Formula & Space group & Case & Theory & Thermoelectric power for 10²¹ holes/cm³ at 600 K assuming a relaxation time inversely proportional to the density of states [μV K⁻¹] \\
\hline
cubic ruthenium ditelluride & - & temperature: 600, doping: 21 & scattering in proportion to the density of states in r2SCAN with spin-orbit coupling & 74 \\
CsCdBr2Cl & P4/mmm & temperature: 600, bands: hse06, doping: 21 & Boltzmann transport with scattering in proportion to the density of states (r2SCAN's bands fitted to HSE06's, with spin-orbit coupling) & 43 \\
cubic perovskite CsCdBr3 & Pm-3m & temperature: 600, bands: hse06, doping: 21 & Boltzmann transport with scattering in proportion to the density of states (r2SCAN's bands fitted to HSE06's, with spin-orbit coupling) & 72 \\
Cu2CdSiS4 & P-42m & temperature: 600, bands: hse06, doping: 21 & Boltzmann transport with scattering in proportion to the density of states (r2SCAN's bands fitted to HSE06's, with spin-orbit coupling) & 7 \\
ZnAl2GeN4 & I-4 & temperature: 600, doping: 21 & scattering in proportion to the density of states in r2SCAN with spin-orbit coupling & 180 \\
KSbTe2 & R-3m & temperature: 600, bands: hse06, doping: 21 & Boltzmann transport with scattering in proportion to the density of states (r2SCAN's bands fitted to HSE06's, with spin-orbit coupling) & 167 \\
LiZn2AlS4 & I-4 & temperature: 600, bands: hse06, doping: 21 & Boltzmann transport with scattering in proportion to the density of states (r2SCAN's bands fitted to HSE06's, with spin-orbit coupling) & 96 \\